Computed values

When Pt3PbSn5 (C2/c, no. 15) is calculated with r²SCAN, the elastic shear modulus is 24 GPa and the Young's modulus is 66 GPa.
When Zr6AlTe (Cmcm, no. 63) is calculated with r²SCAN, the formation enthalpy is -0.38 eV per atom.
As measured, PbTe (Fm-3m) has a shear modulus of 22 GPa (cubic, polycrystal, 293 K) and a Young's modulus of 56.9 GPa. When rocksalt PbTe (Fm-3m, no. 225) is calculated with r2SCAN+rVV10, the elastic shear modulus is 28 GPa and the Young's modulus is 69 GPa.
When Cr16SiB15 (Amm2) is calculated with PBEsol, the compression modulus is 310 GPa.
When Ba3O2(O2) (P6_3mc, no. 186) is calculated with r²SCAN, the density is 4.80 g/cm^3 and the cohesive energy is 4.89 eV per atom.
We ran PBEsol on Hf8CdAl2PbN5 (P3m1, no. 156) and found that its formation enthalpy is -1.22 eV per atom.
When a (601)-oriented surface of AgBi2Te4 (C2/m, no. 12) is calculated with r2SCAN+rVV10, the WF is 4.96 eV.
We ran HSE06, with the vacuum from r2SCAN+rVV10 on the (101) surface of TlBr2Cl (Pnna) and found that its electron affinity χ of the lowest-energy surface calculated with HSE06 is 6.02 eV.
We ran r²SCAN on Pt3Cu2Ga2 (Ibam) and found that its net magnetic moment μ is 0.00 μ_B/atom.
When Li8Ga3C18 (P3m1, no. 156) is calculated with r2SCAN+rVV10, the density is 2.68 g/cm^3, the decomposition energy ΔE_d (compound minus competing phases) is 24 meV/atom, the cohesive energy is 5.64 eV per atom and the density of states at the Fermi level is 0.17 per eV per atom.
We ran r2SCAN+rVV10 on AuInTe2 (I-42d) and found that its elastic shear modulus is 15 GPa and its Young's modulus is 42 GPa.
When Zn4Se3Cl2 (I-4m2) is calculated with HSE06, the calculated E_g^dir is 2.98 eV.